At the DFT (r2SCAN) level, the (100) surface of Gd2Mo2C3 in C2/m (ending in C over Gd and, on the other side, ending in Gd over Mo) shows a mean surface energy of 2.21 J/m² and a mean tensile surface stress averaged over directions of 0.3 N/m. According to DFT (r2SCAN), the (110) surface of L12 CrPt3 in Pm-3m (terminated by CrPt over 2 Pt and, on the other side, terminated by 2 Pt over CrPt) has a mean surface energy of 2.18 J/m² and a mean tensile surface stress averaged over directions of 1.5 N/m. According to DFT (r2SCAN), the (010) surface of Hf3ZrGa2 in Fmm2 (terminated by Hf over 2 Ga and, on the other side, terminated by HfZr over Hf) has a mean surface energy of 2.14 J/m² and a mean tensile surface stress averaged over directions of 1.1 N/m. According to r²SCAN+rVV10, the (011) surface of BaAu2GeTe4 in I222 (ending in Ba over Te and, on the other side, ending in Te over Au) has a mean surface energy of 0.52 J/m² and a mean tensile surface stress averaged over directions of 0.2 N/m.